Compound; Case; Theory; Remark; C_Q(¹⁷O) [MHz]
amorphous phase of InGaZnO₄ (3 K/ps quench); "O atom (bonded to 1 In and 2 Ga; to 2 Ga and 1 Zn without the defect; 3.61 Å from the defect) at an O vacancy holding two H (charge +2; as one H on metal and a hydroxyl; the missing O was bonded to 1 In, 1 Ga and 2 Zn; nearest metals Ga at 1.9 Å, Zn at 2.1 Å, Zn at 2.5 Å, In at 2.6 Å and Ga at 3.5 Å)"; LAK on r2SCAN geometries; "such values missed their lab check; a learned potential made the glass; includes a lasting rearrangement of the glass"; -0.82